Simulation summary

r2SCAN+rVV10 run on Y2Te5O13 (#2) finished: net magnetization = 0.00 Bohr magnetons per atom
r2SCAN meta-GGA run on potassium tetrathioantimonate (K3SbS4) (#161) finished: net magnetization = 0.00 Bohr magnetons per atom
r2SCAN meta-GGA run on ThGe (Fm-3m) finished: net magnetization = 0.00 Bohr magnetons per atom
r2SCAN meta-GGA run on zirconium titanate (ZrTiO4) (#18) finished: net magnetization = 0.00 Bohr magnetons per atom
r2SCAN meta-GGA run on hexagonal dipalladium silicide finished: net magnetization = 0.00 Bohr magnetons per atom
r2SCAN+rVV10 run on maslovite (BiPtTe) finished: net magnetization = 0.00 Bohr magnetons per atom
DFT (PBEsol) run on NaFe2As2 (#139) finished: net magnetization = 0.00 Bohr magnetons per atom
HSE06+D3 run on NaBaBi (#62) finished: net magnetization = 0.00 Bohr magnetons per atom
r2SCAN+rVV10 run on KLaGeS4 (#4) finished: net magnetization = 0.00 Bohr magnetons per atom
r2SCAN meta-GGA run on LiCaHg (#187) finished: net magnetization = 0.00 Bohr magnetons per atom
r2SCAN meta-GGA run on Ni3Hg2S2 (#166) finished: net magnetization = 0.00 Bohr magnetons per atom
r2SCAN+rVV10 run on barium carbodiimide (BaCN2) (#71) finished: net magnetization = 0.00 Bohr magnetons per atom
r2SCAN+rVV10 run on InGa2Se3 (#12) finished: net magnetization = 0.00 Bohr magnetons per atom
r2SCAN+rVV10 run on SrZnH (Pnma) finished: net magnetization = 0.00 Bohr magnetons per atom
r2SCAN+rVV10 run on LuScW2N6 (#8) finished: net magnetization = 0.00 Bohr magnetons per atom
r2SCAN+rVV10 run on CuZnS2 (P-3m1) finished: net magnetization = 0.00 Bohr magnetons per atom